Computed values

Formula	Symmetry	Case	Functional	Remark	Result
indium gallium zinc oxide (ZnInGaO4)	R3m	Be atom occupying an In lattice site	HSE06	not checked against measurements	lowest stable charge -1 e
gas-phase reaction SbH2F → SbH + HF	-	-	transition-state theory on CCSD(T)//PBE0-D3(BJ)	not checked against measurements; the products need a change of spin	log10 of the high-pressure rate constant in s⁻¹ (200 °C) -11.2; log10 of the high-pressure rate constant in s⁻¹ (300 °C) -6.8; log10 of the high-pressure rate constant in s⁻¹ (400 °C) -3.8
hafnia (HfO2)	Pca21	N atom occupying an O lattice site neighboring an interstitial H atom, energetically preferred configuration in each charge state	HSE06	its two charges lie on unlike sites or axes; not checked against measurements	transition level above valence band (0/-2) 4.59 eV; pressure coefficient of the transition level's height above the valence band (0/-2) 12 meV/GPa; pressure coefficient of the transition level's depth below the conduction band (0/-2) -3 meV/GPa
dissociative electron ionization of gaseous Ag(O2CH) to rearranged O2CH⁺ + Ag + 2e⁻	-	-	ωB97M-V//ωB97X-D3(BJ)	not checked against measurements	thermochemical threshold energy at 0 K 10.73 eV
NiCp adsorbed on Al/Ni-terminated NiAl(110) precovered with 12.8 Al per nm²	-	slab cell with a surface area of 0.94 nm²	r2SCAN+rVV10//rev-vdW-DF2	the same calculation in rev-vdW-DF2 missed its lab check on clean surfaces	formation energy (against Ni(s), CH4(g) and H2(g)) 4.79 eV; change in adsorption energy from the clean surface (positive if weaker) -0.83 eV
α-quartz SiO2	P3221	interstitial K	HSE06	-	distance from the K atom to its nearest neighbour, O (charge +1) 2.44 Å
KCu4Se3	P4/mmm	r2SCAN structure	HSE06	-	ballistic conductance per area (across the (001) plane) 0.0969 ×10¹⁵ S/m²; ballistic conductance per area (across the (100) plane) 0.280 ×10¹⁵ S/m²; ballistic conductance per area (across the (110) plane) 0.266 ×10¹⁵ S/m²; ballistic conductance per area (across the (101) plane) 0.267 ×10¹⁵ S/m²; ballistic conductance per area (across the (111) plane) 0.260 ×10¹⁵ S/m²
bare Cu(100) substrate	-	ordered monolayer of the phosphonic acid C12H11O3P (R-PO(OH)2 → RPO3H* + ½ H2, R = biphenyl-4-yl), 3.94 molecules per square nanometre, with 2 in the computational cell	BEEF-vdW on rev-vdW-DF2 geometries	not checked against measurements	reaction energy per molecule (from the uncoated surface and the gas, negative if favourable) -1.86 eV; work function of the uncoated surface 4.74 eV